Computed values

a Ge dangling bond (backed by two Ge and one O) near the interface of HfO2 on Ge(001), 0.4 Å into the Ge from interface 2, the lower (001) face of Ge against HfO2, total charge +1, reaction: Ge-H + H on an anion → bare Ge + H2 / HISS (remark: one path at one site in one model; the bonds that change differ from those named; may include a change elsewhere in the stack; the end differs between HSE06 and r2SCAN; not checked against measurements) / energy of the final state relative to the neutral dangling bond alone, H2 in the gas and a hole at the valence edge of Ge: -0.29 eV